First-principles data

Calculations on CoPt [P-3m1] (-0.5% biaxial strain in the (0001) plane) with LAK yield a magnetic moment of 1.16 μB per atom. In the lab, unstrained CoPt (CuAu type, P4/mmm) shows a saturation moment per atom of 1 μB (0 K, ordered state).
With DFT-PBEsol, we obtain for GeMn2F6 [P-31m, No. 162] a largest local magnetic moment (spin contribution) of 4.538 Bohr magnetons.
With PET-OMAD-S (machine-learned potential), we obtain for LaZnAl2Si [I4mm, No. 107] a lowest zone-center optical phonon frequency (negative if imaginary) of 107.5 cm-1.
With DFT-r2SCAN, we obtain for Ni3Ag3Ga2 [Pmmm, No. 47] (keeping the Ni3Cu3Ga2 lattice) a calculated energy band gap of 0.00 eV.